DFT results

ordered Zr₀.₅Ti₀.₅As(11-20) slab (P6₃mc), slab thickness = 9.2 Å
functional: DFT (LDA)
electron work function: 4.2 eV

In5Se8 (I-4m2), neutral Se vacancy (3-fold site), 26-atom cell, Se-rich
functional: DFT (LDA)
remark: doubtful: it includes the strain energy of another functional's geometry
E_form: -0.4 eV

MoPd₂(10-11) slab (R-3m), slab thickness = 11.9 Å
functional: DFT-PBEsol
electron work function: 4.9 eV

ordered In₀.₂₅Ga₀.₅Al₀.₂₅As (I-42m), substitutional germanium on the gallium site (Ge_Ga), 1 in every 10 substituted
functional: hybrid DFT (HSE06)
remark: doubtful: it includes the strain energy of another functional's geometry
ΔE_sub: 1.8 eV

RbInPo (Cmcm)
functional: PET-MAD-S 1.6 (machine-learned potential)
average volume per atom: 42 A^3/atom

PdPtSe₂Te₂(010) slab (Pc), slab thickness = 13.0 Å
functional: optPBE-vdW
remark: doubtful: it includes the strain energy of another functional's geometry
surface energy σ: 0.4 J/m^2

Ta4NbN5 (Cm)
functional: r²SCAN+SOC
DOS near E_F (about ±0.4 eV): 0.042 states/eV per atom

ordered CaSe₀.₂₅Te₀.₇₅ (Cmmm), substitutional sulfur on the selenium site (S_Se), 1 in every 4 substituted
functional: vdW-DF-cx
remark: doubtful: it includes the strain energy of another functional's geometry
ΔE_sub: -0.4 eV

Ga₃GeSr₂Zn₄ (C222), neutral zinc-on-gallium antisite defect (Zn_Ga) (5-fold site), 30-atom cell, chemical potentials of the pure elements
functional: r²SCAN+SOC
remark: doubtful: it includes the strain energy of another functional's geometry
E_form: 0.5 eV

Hf3Zr5C2N2 (C2)
functional: vdW-DF-cx
remark: doubtful: it includes the strain energy of another functional's geometry
mixing energy relative to Zr₄CN and Hf₄CN in the I-4m2 structure: -1.817 meV per atom

Cu₂GaY₂ (Cmmm)
functional: optB88-vdW
DOS near E_F (about ±0.2 eV): 0.705 states/eV per atom

1T-tantalum(IV) sulfide, substitutional lead on the tantalum site (Pb_Ta), x_Pb = 11.1%
functional: r²SCAN+D3(BJ)
remark: doubtful: the cells may differ in a second way, such as a distortion that only some of them made, so their differences needn't come from the stated change
DOS near E_F (about ±0.4 eV): 0.372 states/eV per atom

ordered In₀.₂₅Ga₀.₅Al₀.₂₅P (I-4), substitutional silicon on the phosphorus site (Si_P), 1 in every 16 substituted
functional: DFT (LDA)
remark: doubtful: it includes the strain energy of another functional's geometry
ΔE_sub: 1.9 eV

O1-nickel dioxide (P-3m1), substitutional phosphorus on the nickel site (P_Ni), 1 in every 9 substituted
functional: r²SCAN+rVV10
ΔE_sub: -3.8 eV

GaMgPt₂ (P6₃/mmc), neutral platinum monovacancy (V_Pt), 32 atoms per supercell
functional: DFT (r2SCAN)
mean outward displacement of first-shell atoms from the defect site: -0.014 angstrom
maximum change in position of a host atom: 0.177 angstrom

CrGaSe₃ (Cmc2₁), sheet, 1L
functional: DFT (LDA)
electron affinity: 5.1 eV

Au₆CaGe₂ (P4/mmm)
functional: DFT-PBEsol
DOS near E_F (about ±0.4 eV): 0.312 states/eV per atom

AlMg₃Pt₂Y₃ (P31m), neutral platinum monovacancy (V_Pt), 54 atoms per supercell
functional: HLE17
DOS near E_F (about ±0.4 eV): 0.735 states/eV per atom

PdTlYb (P31m), substitutional zinc on the thallium site (Zn_Tl), 1 in every 9 substituted
functional: DFT (LDA)
remark: doubtful
DOS near E_F (about ±0.4 eV): 0.431 states/eV per atom

AuCaIn(100) slab (Pnma), slab thickness = 7.3 Å
functional: DFT-PBEsol
surface energy σ: 0.9 J/m^2

Si2GeSn (R-3m), P substituting for Si (next to 1 Si and 3 Sn), 1 in 16
functional: DFT (LDA)
DOS near E_F (about ±0.4 eV): 0.186 states/eV per atom

Al₅Ba₄GaSr (P-6m2), substitutional zinc on the gallium site (Zn_Ga), 1 in every 4 substituted
functional: vdW-DF-cx
remark: doubtful: it includes the strain energy of another functional's geometry
ΔE_sub: 1.2 eV

Ca2CuGe2 (C2/m), (010) surface, 6.5 Å film
functional: DFT (LDA)
electron work function: 3.7 eV

AcNaPb₂S₃Se (Imm2)
functional: hybrid DFT (HSE06)
average distance between Se and its 6 nearest neighbours: 3.037 angstrom